When NdNi2SbO6 (space group R3) is calculated with r2SCAN+U+rVV10, the density is 6.79 g/cm³ and the energy above competing phases is 63 meV/atom.

We ran r2SCAN on YFeN2 (space group Pnma, orthorhombic) and found that its density is 5.89 g/cm³ and its cohesive energy is 5.64 eV/atom.

We ran r2SCAN on AlB8 (space group P21/c) and found that its density is 2.66 g/cm³, its energy above competing phases is 19 meV/atom, its cohesive energy is 5.92 eV/atom and its states at Fermi level is 0.04 per eV per atom.

When CuAuO(SeO3) (space group P21/c, monoclinic) is calculated with r2SCAN+rVV10, the density is 6.85 g/cm³, the energy above competing phases is 64 meV/atom and the cohesive energy is 3.72 eV/atom.